loss of F⁻ from CFBrI on gas-phase electron attachment to leave neutral CBrI | ωB97M-V//ωB97X-D3(BJ) (remark: not checked against measurements) | thermodynamic energy threshold E_thr at 0 K 0.99 eV